| Crystal | Space group | Case | Method | Remark | Result | measured |
|---|---|---|---|---|---|---|
| Ba2Gd5Sb5Te2 | I4/mmm | - | DFT (r2SCAN) | - | ρ_calc 6.65 g/cm^3; atomization energy per atom 4.43 eV/atom; total density of states (TDOS) at EF 0.038 per eV per atom | - |
| Y3NbO7 | C2221 | - | hybrid DFT (HSE06) | - | theoretical band gap 4.41 eV | - |
| orthorhombic perovskite strontium hafnate | Pnma, no. 62 | (100) surface plane | the study of adsorption in HSE06+D4 (starting from r2SCAN's structures) | - | energy of adsorption of fluorine from D4-corrected HSE06 0.25 eV | - |
| NaMg2GaTe4 | I-42m, no. 121 | - | r2SCAN+rVV10 | - | shear modulus μ 10 GPa; tensile modulus 27 GPa | - |
| Sr2ScV2O9 | P2_1/m, no. 11 | - | r2SCAN+U | the magnetic order is undecided | largest site-resolved magnetic moment 0.75 μB; μ_0M_s 0.06 T; magnetic energy difference ΔE = E_other − EFM (lowest-energy other order) 0.0 meV per magnetic atom | - |
| CsY12Bi9Te6 | P-31m, no. 162 | - | r2SCAN+rVV10 | - | ΔHf -1.26 eV/atom | - |
| Th3NiPt2 | Cmcm, no. 63 | (130) surface plane, without spin polarization | DFT (r2SCAN) | - | surface formation energy 1.26 J/m² | - |
| antifluorite Li2S | Fm-3m | - | DFT (r2SCAN) | - | bulk modulus 42 GPa | bulk modulus 52 GPa |
| K2ScTe2 | P-3m1, no. 164 | - | r2SCAN+rVV10 | - | theoretical band gap 0.00 eV | - |
| orthorhombic gadolinium nickelate | - | - | DFT (r2SCAN) | - | ρ_calc 8.17 g/cm^3; signed distance to the hull of all other phases (positive above) -66 meV per atom; atomization energy per atom 5.90 eV/atom; total density of states (TDOS) at EF 0.11 per eV per atom | - |
| Hf3PbB5 | R-3m, no. 166 | - | DFT (r2SCAN) | - | magnetic moment 0.00 μB/atom | - |
| AgTi3Se6 | P-31m, no. 162 | - | hybrid DFT (HSE06) | - | theoretical band gap 0.31 eV | - |